| Compound | Space group | Case | experiment | Theory | Remark | Result |
|---|---|---|---|---|---|---|
| Li₄SiO₄ | Cmcm | - | - | DFT (PBE) | - | harmonic mean of the directional hole effective masses 2.688 m_0 |
| HfSn₃O₈ | P4̄2m | at a pressure of 4 GPa | - | revPBE | doubtful | harmonic mean of the directional hole effective masses 1.445 m_0 |
| ScSi₂NbO₈ | I4̄m2 | - | - | DFT (PBEsol) | - | harmonic mean of the directional hole effective masses 2.485 m_0 |
| Mo₂SeS₃ | - | 2D sheet, uniaxially strained by +1.6% along a shortest lattice vector | - | DFT (r2SCAN) | doubtful | harmonic mean of the directional hole effective masses 0.561 m_0 |
| Ga₂B₃N₄P | Imm2 | - | - | DFT (PBE) | - | harmonic mean of the directional hole effective masses 0.399 m_0 |
| Ba₂ZrPbO₆ | P4/mmm | - | - | DFT (PBEsol) | doubtful | harmonic mean of the directional hole effective masses 0.826 m_0 |
| cubic perovskite PbSnO₃ | Pm3̄m | - | - | DFT-LDA | doubtful | harmonic mean of the directional hole effective masses 1.492 m_0 |
| Zr₅SiN₈ | F4̄3m | - | - | SCAN | - | harmonic mean of the directional hole effective masses 0.741 m_0 |
| ScTaO₄ | P4̄m2 | constrained to the YTaO₄ lattice | - | DFT (r2SCAN) | - | harmonic mean of the directional hole effective masses 1.629 m_0 |
| Cu₂Se | Pn3̄m | at a pressure of 3 GPa | Cu2Se (α, Fm-3m) at ambient pressure: hole mass 0.5 m_e | DFT (PBEsol) | doubtful | harmonic mean of the directional hole effective masses 0.603 m_0 |
| Ti₃GeO₈ | Cm | (100) plane strained biaxially by +3% | - | DFT (PBEsol) | doubtful | harmonic mean of the directional hole effective masses 1.965 m_0 |
| CdHgZnS₃ | P3m1 | - | - | DFT (PBEsol) | - | harmonic mean of the directional hole effective masses 0.153 m_0 |
| Al₃P₂As | P3m1 | - | - | DFT (PBEsol) | - | harmonic mean of the directional hole effective masses 0.310 m_0; polycrystalline shear modulus in the Voigt-Reuss-Hill approximation 43.60 GPa; Young's modulus (Voigt–Reuss–Hill average) 111.0 GPa; elastic tensor component C11 148.5 GPa; elastic tensor component C12 52.95 GPa |
| SnCdO₂ | P4mm | - | - | r2SCAN+rVV10 | - | harmonic mean of the directional hole effective masses 0.727 m_0 |
| GaAl2InO6 | R3 | +2.25% shear strain between [1-100] and [0001] | - | GLLB-SC | doubtful | harmonic mean of the directional hole effective masses 1.943 m_0 |
| BaCaTi₂O₆ | Amm2 | (001) plane strained biaxially by +2% | - | DFT (PBE) | - | harmonic mean of the directional hole effective masses 1.361 m_0; elastic strain energy 9.198 meV/atom; mean in-plane stress (negative in compression) 5.903 GPa |
| Mg₂CdZn₂Se₅ | R3m | - | - | DFT (PBEsol) | - | harmonic mean of the directional hole effective masses 0.363 m_0 |
| KAuSeO6 | P312 | - | - | DFT-LDA | - | harmonic mean of the directional hole effective masses 3.647 m_0 |
| K₄SbNbO₆ | P3 | - | - | DFT-LDA | doubtful | harmonic mean of the directional hole effective masses 6.121 m_0 |
| InGa₃N₄ | Cm | +1% (100) biaxial strain, out-of-plane dimension fixed | - | DFT-LDA | - | harmonic mean of the directional hole effective masses 0.259 m_0 |
| In₂GaAlN₄ | Cm | - | - | DFT (PBEsol) | - | harmonic mean of the directional hole effective masses 0.308 m_0 |
| LiZnPSe₄ | I4̄ | - | - | mBJ | - | harmonic mean of the directional hole effective masses 0.892 m_0 |
| CaCN₂ | R3̄m | - | - | optB88-vdW | - | harmonic mean of the directional hole effective masses 0.835 m_0 |
| GeSiO4 | Pc | +3% biaxial strain in the (001) plane, other dimensions held | - | DFT-LDA | doubtful | harmonic mean of the directional hole effective masses 3.617 m_0 |